Computed values

tetragonal Pd$_{3}$RuSc$_{4}$ (No. 123), (110) slab, 6.8 Å thick layer
functional: DFT (PBEsol)
DOS near E$_{F}$ (about ±0.2 eV): 0.760 states/eV per atom

orthorhombic Al$_{5}$BaNiPt (No. 44), (100) slab, 4.1 Å thick layer
functional: hybrid DFT (HSE06)
DOS near E$_{F}$ (about ±0.2 eV): 0.411 states/eV per atom

tetragonal MoNb$_{5}$W$_{4}$ (No. 123), (101) slab, 6.3 Å thick layer
functional: HISS
DOS near E$_{F}$ (about ±0.2 eV): 0.666 states/eV per atom

orthorhombic GeNbPt (No. 62), (010) slab, 5.9 Å thick layer
functional: v2-sregTM
DOS near E$_{F}$ (about ±0.2 eV): 0.769 states/eV per atom

La3In2 (Immm), (010) surface, 3.7 Å film
functional: hybrid DFT (HSE06)
DOS near E$_{F}$ (about ±0.2 eV): 1.018 states/eV per atom

Al$_{2}$GeMn, (001) surface slab, ≈8-Å-thick layer, indices in the ordered crystal's lattice basis
functional: PBEsol+SOC
DOS near E$_{F}$ (about ±0.2 eV): 0.475 states/eV per atom
highest spin moment of any atom: 0.295 μB
maximum absolute local orbital moment: 0.002 μB

Sr3Ca5 (R-3m)
functional: r²SCAN+SOC
DOS near E$_{F}$ (about ±0.2 eV): 1.140 states/eV per atom

tetragonal Al$_{5}$Co$_{4}$Fe (No. 123)
functional: TM
DOS near E$_{F}$ (about ±0.2 eV): 0.402 states/eV per atom
spin polarization ratio near the Fermi energy: -28.94 %
highest spin moment of any atom: 0.315 μB

tetragonal NbTaW$_{2}$ (No. 123), (110) slab, 9.1 Å thick layer
functional: hybrid DFT (HSE06)
DOS near E$_{F}$ (about ±0.2 eV): 0.666 states/eV per atom

Ta5Pd (P4/mmm), (101) surface, 12.4 Å film
functional: hybrid DFT (HSE06)
DOS near E$_{F}$ (about ±0.2 eV): 0.687 states/eV per atom

orthorhombic Co$_{5}$Ta (No. 65)
functional: DFT (PBEsol)
DOS near E$_{F}$ (about ±0.2 eV): 1.054 states/eV per atom
spin polarization ratio near the Fermi energy: -41.58 %
Voigt–Reuss–Hill shear modulus: 116.5 GPa
VRH Young's modulus: 302.1 GPa
highest spin moment of any atom: 1.229 μB
Poisson's ratio ν$_{H}$ in the Hill approximation: 0.296

tetragonal Co$_{2}$CuZr$_{2}$ (No. 127), (101) slab, 12.2 Å thick layer
functional: r²SCAN+rVV10
DOS near E$_{F}$ (about ±0.2 eV): 0.833 states/eV per atom